intermetallic TiW2Au(201) slab (space group P42/mmc) by r²SCAN => work function φ 4.39 eV
ScTaMnFeSi2 (space group Pmc21) by r²SCAN => heat of formation -0.58 eV/atom
Li2O (space group Fm-3m), gap: HSE06, wavelength: 589, thickness: 500 by an independent-particle absorption spectrum (r²SCAN, shifted to HSE06's gap) => calculated absorption onset offset E_onset − Eg 0.51 eV, RI at 589 nm 1.63, Δn(589 nm) 0.000 [measured: refractive index = 1.644 (at 589.3 nm, 293 K)]
barium niobium oxide Ba3Nb4O13 (space group P4/mmm) by r²SCAN => density 4.92 g cm⁻³, cohesive energy of the solid 6.48 eV/atom